1. RhIn2 (space group Fm-3m): LDA lowest optical phonon at the zone centre (negative if imaginary) 147.6 cm⁻¹
2. rhombohedral CaBi2ZrO6 (space group No. 146), P = 4.5 GPa: r2SCAN lowest optical phonon at the zone centre (negative if imaginary) 80.01 cm⁻¹, mean electronic relative permittivity 5.308, long-wavelength refractive index (mean over directions) 2.304, birefringence (extraordinary less ordinary index) -0.077
3. H5NCl2 (space group Imm2), at 8 GPa: rVV10 lowest optical phonon at the zone centre (negative if imaginary) 147.2 cm⁻¹
4. hexagonal TiIrPt (space group No. 194): PBEsol lowest optical phonon at the zone centre (negative if imaginary) 76.70 cm⁻¹, resistivity from phonons at 300 K (in the basal plane) 44.89 μΩ cm, resistivity from phonons at 300 K (along c) 27.59 μΩ cm, electron-phonon coupling constant λ 0.546, electrons' mean free path at 300 K 4.623 nm
5. monoclinic Cu2GeS3 (space group Cc), +0.75% biaxial strain in the (001) plane: r2SCAN lowest optical phonon at the zone centre (negative if imaginary) 66.79 cm⁻¹
6. trigonal SrMgPCl (space group No. 156): LDA lowest optical phonon at the zone centre (negative if imaginary) 130.7 cm⁻¹
7. K3H2F (space group I4/mmm): r2SCAN lowest optical phonon at the zone centre (negative if imaginary) 78.16 cm⁻¹
8. cubic Pd7Cu (space group No. 225): vdW-DF3-opt1 lowest optical phonon at the zone centre (negative if imaginary) 94.59 cm⁻¹